Computed values

Task: estimate the HSE06 on r2SCAN geometries result for a Zn atom (neighbours O at 1.86, 1.92 and 1.97 Å; nearest metal Zn at 2.84 Å; 1.97 Å from the defect) at an O vacancy (charge +1; the missing O was bonded to 1 Ga and 3 Zn; nearest metals Zn at 1.9 Å, Zn at 2.0 Å, Zn at 2.1 Å, Ga at 2.1 Å and Ga at 3.2 Å) in amorphous GaZnO_x (Ga/Zn = 1/1) (remark: not checked against measurements; a learned potential made the glass; the isotropic part lacks core polarization; this form is never the stable one in HSE06).
Answer: isotropic ⁶⁷Zn hyperfine coupling 45.5 MHz, principal ⁶⁷Zn hyperfine value (smallest in size) 39.8 MHz, principal ⁶⁷Zn hyperfine value (middle in size) 42.6 MHz and principal ⁶⁷Zn hyperfine value (largest in size) 54.0 MHz

Task: estimate the RPBE//rev-vdW-DF2 result for the reaction CH2OH* → CHOH* + H* on Si-terminated PtSi(011) (axes b < a < c) (remark: the barrier may be too low, as DFT didn't follow the whole path).
Answer: activation barrier from the adsorbed reactant 1.46 eV

Task: estimate the harmonic transition-state theory on RPBE//rev-vdW-DF2 result for the dissociation of adsorbed CH₂C into adsorbed CHC and H on the Al/Sc-terminated Al₃Sc(111) surface.
Answer: log10 of the forward rate constant in s⁻¹ (200 °C) 2.6, log10 of the forward rate constant in s⁻¹ (300 °C) 4.4, log10 of the forward rate constant in s⁻¹ (400 °C) 5.7 and log10 of the backward rate constant in s⁻¹ (300 °C, per site at unit coverages) 7.8

Q: What does r2SCAN+rVV10 give for single In atom on freestanding 1H-phase MoS₂ monolayer with both S atoms removed from each of two neighbouring columns (at its final position after adsorption) (remark: this method missed its lab check)?
A: The distance from the sheet's mid-plane is 2.98 Å.

Q: What does r2SCAN+rVV10 give for a free-standing (111) film of 5 cation layers cut from polar orthorhombic (Pca21) Hf0.5Zr0.5O2 (polar axis c, Hf and Zr in alternate planes, with 1 × (3 O replaced by 2 N) on each face per 45 Å² cell) (remark: not checked against measurements)?
A: The mean bond length of N bound to 4 cations (inside the film) is 2.16 Å and the mean Bader charge of N bound to 4 cations (inside the film) is -1.67 e.

Q: What does r²SCAN give for a-InGaZnO (In:Ga:Zn = 2:1:1) with one O atom replaced by F (site bonds in the undoped host: Ga–O 1.79 Å, Zn–O 1.93 Å, In–O 2.08 Å, EF = E_VBM + Eg, atomic references ½F₂ and ½O₂) (remark: a learned potential made the glass; not checked against measurements; one site in one model)?
A: The formation energy (charge +1) is -1.24 eV.

Task: estimate the r²SCAN result for AlN [P6₃mc] (wurtzite-type, uniaxial tensile stress ∥ [0001] added to a fixed isotropic tension of 2 GPa, cell otherwise relaxed, stress and strain taken from the prestressed state).
Answer: true tensile stress (at 1% tensile strain) 3.50 GPa, true tensile stress (at 2.5% tensile strain) 8.87 GPa, true tensile stress (at 5% tensile strain) 17.8 GPa, true tensile stress (at 7.5% tensile strain) 26.1 GPa, true tensile stress (at 10% tensile strain) 33.2 GPa and true tensile stress (at 12.5% tensile strain) 38.2 GPa

Q: What does r2SCAN ΔSCF on r2SCAN+rVV10 geometries give for a surface Ru atom (bonded to 4 H and 9 Ru; 0.1 Å above the adsorbate-free surface's top heavy atom) beside adsorbed atomic Br on Ru(0001) fully covered with fcc-site H (areal coverage of 0.99 per square nanometer) (remark: a bond of the surface opens)?
A: The core-level Ru 3d5/2 binding energy (from the Fermi level, calibrated to one measured line) is 279.95 eV, the core-level Ru 3d5/2 binding-energy shift (relative to the substrate's own line) is -0.04 eV, the initial-state part of the Ru 3d5/2 shift (relative to the substrate's own line) is -0.17 eV and the final-state (screening) part of the Ru 3d5/2 shift (relative to the substrate's own line) is 0.13 eV.

Q: What does ωB97M-V//ωB97X-D3(BJ) give for Cl atom elimination from TeCl₄ upon gas-phase electron capture to leave the TeCl₃⁻ anion (remark: not checked against measurements)?
A: The thermochemical threshold energy at 0 K is -1.34 eV.

Task: estimate the r2SCAN+rVV10 result for the reaction N-InMe2* + NH3 + NH3 → N-InMe(NH2)* + CH4 + NH3 (co-reactant's ligand exchange; following N-H* + InMe3 → N-InMe2* + CH4; the grafted In is bonded to one N and two NH2 of the surface) on β-Si₃N₄(0001) substrate with reactive-site densities of 6.0 NH₂/nm² and 6.0 NH/nm² (1.50 nm² simulation cell) (remark: this method missed its lab check on barriers).
Answer: activation barrier (from the adsorbed state) 1.34 eV, transition-state energy (relative to the separated reactants) 0.56 eV and reverse barrier (from the adsorbed products) 1.82 eV

Task: estimate the transition-state theory on optB88-vdW//r2SCAN+rVV10 result for the reaction Si-H* + SiCl4 → Si-Cl* + SiHCl3 on H-capped silicon (100)-(2×1) surface, one H on each atom of the dimers (supercell area 1.18 nm², p_gas = 10 Pa) (remark: r2SCAN+rVV10 missed its lab check on sticking probabilities).
Answer: Arrhenius activation energy of the reaction from the adsorbed state (250 °C) 1.55 eV, log10 of the rate constant of the reaction from the adsorbed state in s⁻¹ (250 °C) -2.9, log10 of the reverse rate constant in s⁻¹ (250 °C) -4.3 and log10 of the reaction probability per collision (250 °C) -15.5

Task: estimate the CCSD(T)//ωB97X-D3(BJ) result for the gas-phase ion-pair formation e⁻ + SiH3CH2SiH2Me → SiH3CH2SiHCH3⁺ (rearranged) + H⁻ + e⁻ (parent molecule: 1,3-disilabutane) (remark: not checked against measurements).
Answer: thermochemical threshold energy at 0 K 9.50 eV